First-principles data

When MoNiSi (space group F$\bar{4}$3m, #216) is calculated with GGA-PBE, the lattice constant a is 5.603 Å, the density is 6.901 g/cm³ and the mean distance to the nearest neighbour is 2.426 Å.
When a sheet of SnPbSSe (+1.5% biaxial strain in its plane) is calculated with HSE06@PBE (remark: doubtful), the ionization energy is 5.04 eV.
We ran r²SCAN on TiSnSi$_2$O$_8$ (space group P3, #143) and found that its theoretical band gap is 4.19 eV.
We ran GGA-PBE on In2AsSb (space group P4mm) (started as Pmm2) (remark: doubtful) and found that its density of states within about 0.4 eV of the Fermi level is 0.368 states/eV per atom.
We ran rSCAN on InSn (space group P3m1) and found that its density of states within about 0.2 eV of the Fermi level is 0.472 states/eV per atom and its mean Fermi velocity is 10.12 10⁵ m/s.
We ran DFT-LDA on GeSnO2 (space group P4mm) and found that its theoretical smallest direct gap is 0.857 eV.
When NbVW$_2$ (space group Cm, #8) is calculated with GGA-PBE, the bulk modulus is 237 GPa.
When TaW$_2$MoSe$_8$ (space group P$\bar{6}$m2, #187) is calculated with GGA-PBE, the theoretical band gap is 0.00 eV.
When Cr$_2$PI (space group Pmn2$_1$, #31) (ε_[001] = -1%, uniaxial) is calculated with GGA-PBE, the lattice constant a is 3.789 Å, the lattice constant b is 6.700 Å, the lattice constant c is 6.252 Å, the density is 5.479 g/cm³, the mean distance to the nearest neighbour is 2.558 Å and the shortest distance from Cr to its first shell of neighbours is 2.421 Å.
We ran PET-OMat-S (machine-learned potential) on Co$_2$Ag$_3$Cu (space group P2/m, #10) (strained +0.75% in shear between [100] and [010]) and found that its energy relative to the unstrained cell is 0.105 meV/atom and its shear stress is 0.297 GPa.
When SnSi$_5$Ge$_6$ (space group Pmm2, #25) is calculated with GFN1-xTB (tight binding), the lowest optical phonon at the zone centre (negative if imaginary) is 42.95 cm⁻¹.
When Fe$_3$Pb$_2$ (space group R$\bar{3}$m, #166) is calculated with PET-OMat-S (machine-learned potential), the lowest optical phonon at the zone centre (negative if imaginary) is 56.86 cm⁻¹.